First-principles data

Task: estimate the HSE06-D3(BJ)//r²SCAN+rVV10 result for the reaction Mo(PhEt)2 → Mo(PhEt)* + PhEt (with further changes of bonds; Mo(PhEt)2 = bis(ethylbenzene)molybdenum) on dried amorphous SiO2, with strained, exposed Si and 1.4 free OH per nm² (1.45 nm² cell) (remark: not checked against measurements; one patch of a glass that a learned potential made; other bonds change too; the slab has a lower form).
Answer: reaction energy to the adsorbed products, relative to the separated reactants -0.89 eV, reaction energy including product desorption, relative to the separated reactants -0.10 eV and energy of desorption of the volatile product 0.79 eV

Task: estimate the ωB97M-V//r²SCAN+rVV10 result for the reaction LaCp3 → La(C5H5)2* + C5H5* (LaCp3 = tris(cyclopentadienyl)lanthanum) on amorphous HfO2 with 6.7 OH per nm² (1.19 nm² cell) (remark: not checked against measurements; one patch of a glass that a learned potential made).
Answer: reaction energy before product desorption, relative to the separated reactants, with the surface annealed -1.50 eV